[r²SCAN] Ba2LaAuO6 (space group Fm-3m): distance between the nearest gold and oxygen atoms = 1.99 Å, distance between the nearest lanthanum and oxygen atoms = 2.31 Å, distance between the nearest barium and oxygen atoms = 3.05 Å
[r²SCAN+rVV10] cubic Fr2RbCmCl6 (space group No. 225): d_NN(Cm–Cl) = 2.68 Å, distance between the nearest rubidium and chlorine atoms = 3.05 Å, distance between the nearest francium and chlorine atoms = 4.06 Å